Within HSE06 ΔSCF on r2SCAN geometries, an O atom (neighbours Zn at 1.96 Å (which has 4 O), Zn at 2.05 Å (4 O), In at 2.07 Å (5 O), Zn at 2.36 Å (5 O), Zn at 2.44 Å (5 O)) in amorphous In-Zn-O with In:Zn = 1:3 (undefected host, quenched structure no. 2) (remark: not checked against measurements; a learned potential made the glass) is found to have an O 1s core-level binding energy shift relative to the O average in the defect-free film of 0.08 eV.